Calculated properties

[transition-state theory on rev-vdW-DF2//r²SCAN+rVV10] methylated amorphous SiO2 (a model of SiOCH), with 2.8 Si-CH3 and 1.4 OH per nm², reaction O-[C3H9Si]* + TiI4 → O-TiI3* + [C3H9Si]I at a full inhibitor layer of (dimethylamino)trimethylsilane (bound by SiMe3(NMe2) + H* → SiC3H9* + C2H7N; 0.7 per nm²), 1.45 nm² cell, gas at 10 Pa (remark: not checked against measurements; one patch of a glass that a learned potential made; the slab may have a lower form; with estimated vibrations): log10(net TOF / s⁻¹) at 250 °C, without competing reactions = -16.5, log10(net TOF / s⁻¹) at 400 °C, without competing reactions = -12.9, log10(net TOF / s⁻¹) at 550 °C, without competing reactions = -10.6
[transition-state theory on optB88-vdW//r²SCAN+rVV10] clean Ru(0001), reaction Hf(NMe2)4 → Hf(NMe2)3* + NMe2* (Hf(NMe2)4 = tetrakis(dimethylamido)hafnium) at a full inhibitor layer of 1-octanethiol (bound by OctSH → C8H17S* + ½ H2; 5.7 per nm²), less one molecule per cell,, surface cell area 1.57 nm², p = 10 Pa (remark: not checked against measurements; from a constrained structure, not a true saddle; the final products' energy is unknown; the inhibitors move aside, over an unknown barrier; the reference layer relaxed to a lower form; with estimated vibrations): log10(net TOF / s⁻¹) at 150 °C, without competing reactions = -63.9, log10(net TOF / s⁻¹) at 250 °C, without competing reactions = -53.0, log10(net TOF / s⁻¹) at 350 °C, without competing reactions = -45.5
[transition-state theory on r²SCAN+rVV10] bare W(110), reaction HfCp2Cl2 → Hf(C5H5)2Cl* + Cl* (HfCp2Cl2 = dichlorobis(cyclopentadienyl)hafnium) at a full inhibitor layer of butanethiol (bound by BuSH → C4H9S* + ½ H2; 6.1 per nm²), 1.48 nm² cell, gas at 10 Pa (remark: not checked against measurements; a structure isn't fully relaxed; a surface atom is drawn up, over an unknown barrier; from a constrained structure, not a true saddle; its electronic state is in doubt; the final products' energy is unknown; with estimated vibrations): log10(net TOF / s⁻¹) at 150 °C, without competing reactions = -86.9, log10(net TOF / s⁻¹) at 250 °C, without competing reactions = -70.6, log10(net TOF / s⁻¹) at 350 °C, without competing reactions = -59.6
[transition-state theory on optB88-vdW//r²SCAN+rVV10] clean Cu(111), reaction Ru(EtCp)2 → C14H17Ru* + H* (by C-H scission; Ru(EtCp)2 = bis(ethylcyclopentadienyl)ruthenium) at a full inhibitor layer of p-toluidine (bound by toluidine → C7H8N* + ½ H2; 4.0 per nm²), surface cell area 1.48 nm², p = 10 Pa (remark: not checked against measurements; assumes that the H is carried off; with estimated vibrations): log10(net TOF / s⁻¹) at 150 °C, without competing reactions = -21.0, log10(net TOF / s⁻¹) at 250 °C, without competing reactions = -17.1, log10(net TOF / s⁻¹) at 350 °C, without competing reactions = -14.4